| formula | space group | case | functional | remark | result |
|---|---|---|---|---|---|
| V4Nb5 | I4/mmm | - | PET-OMat-S (machine-learned potential) | - | volume 16.2 Å³ per atom |
| neptunium dodecaboride (NpB12) | #225 | - | DFT-PBEsol | without LO-TO splitting | highest zone-center phonon 1049 cm⁻¹ |
| Ag1 Au8 | #139 | ε_[110] = -0.5%, uniaxial | DFT-PBEsol | doubtful: the k-mesh, or the interpolation on it, may be too coarse | energy relative to the unstrained cell 0.215 meV/atom; uniaxial stress, positive in tension -0.827 GPa |
| S1 Sc6 Te2 | #12 | - | PET-OMat-S (machine-learned potential) | - | lowest optical phonon at the zone centre (negative if imaginary) 76.60 cm⁻¹ |
| AgNi2VS4 | P-42m | +2% biaxial strain in the (001) plane | DFT (LDA) | - | calculated band gap 0.00 eV |
| Ba1 O6 Sn2 Ti1 | #99 | lattice parameters set to BaZrSn2O6 values | DFT-PBEsol | - | mean distance to the nearest neighbour 2.128 Å; mean distance from the Ti site to its 6 nearest neighbours 2.069 Å |
| F6 Ge1 Te1 | #148 | - | hybrid DFT (HSE06) | - | calculated smallest direct gap 2.264 eV; hole mass (harmonic mean over directions) 0.183 m_e |
| Ag1 Re2 | #69 | - | DFT (r2SCAN) | - | density of states within about 0.2 eV of the Fermi level 0.586 states/eV per atom; mean Fermi velocity 6.921 10⁵ m/s |
| Co4Al3Si | P4/mmm | at 2.5 GPa | hybrid DFT (HSE06) | - | volume 10.9 Å³ per atom |
| ordered Hf0.5Zr0.5Sb0.5As0.5 | #156 | - | MS2 | - | density of states within about 0.4 eV of the Fermi level 0.289 states/eV per atom |
| W2NbAl5 | I4/mmm | - | optB88-vdW | - | formation energy -0.13 eV per atom |
| Ba2 Lu2 S5 | #46 | - | DFT (r2SCAN) | - | calculated band gap 2.29 eV |